Simulation summary

With HSE06 hybrid DFT, we obtain for Ir on the Si site in zinc blende SiGe (an ordered alloy, charge 0, spin 1/2, about C3v symmetry, nucleus: Si with 4 Ge at 2.40 Å, 6.9 Å from the atom with the most spin, mean of 3 alike) (remark: the isotropic part lacks core polarization) an isotropic ²⁹Si hyperfine coupling a of -2.70 MHz and an axial ²⁹Si hyperfine coupling b (A∥ = a + 2b) of -0.45 MHz.